Crystal; Case; Theory; Remark; Kinetic energy of the H2O along the normal (at 146.87 fs) [eV]; Kinetic energy of the H2O along the normal (at 177.6 fs) [eV]; Kinetic energy of the H2O along the normal (at 207.6 fs) [eV]; Kinetic energy of the H2O along the normal (at 236.1 fs) [eV]
initially clean a-HfO2 carrying 5.0 HBr per square nanometre; recoil ejection of H2O from the surface, 4.162 eV of recoil energy imparted along the outward normal to the entire H2O moiety, attached via 1 O–Hf bond with its O lying 3.60 Å beneath the topmost atom, 1.19 nm² simulation cell, 0 K, single run; r2SCAN molecular dynamics; "may be off, as the trajectory didn't conserve energy well; a learned potential made the glass"; 0.28; 0.25; 0.27; 0.28